Within r2SCAN+rVV10, NbTeBr$_{3}$ (space group #13) is found to have a density of states effective mass for electrons of 2.0 m_0, a N$_{c}$ at 300 K of 6.9e+19 cm^-3, an energy distance from the lowest conduction band to the next of 0.26 eV, an effective mass (holes) of 2.2 m_0, a density-of-states mass m$_{d}$* for holes of 3.5 m_0 and an effective density of states for holes at T = 300 K of 1.6e+20 cm^-3.

Within r2SCAN+rVV10, Hg$_{2}$SnF$_{6}$ (space group #2) is found to have a density of states effective mass for electrons of 0.66 m_0, a N$_{c}$ at 300 K of 1.4e+19 cm^-3, an energy distance from the lowest conduction band to the next of 2.90 eV, an effective mass (holes) of 4.1 m_0, a density-of-states mass m$_{d}$* for holes of 7.5 m_0 and an effective density of states for holes at T = 300 K of 5.1e+20 cm^-3.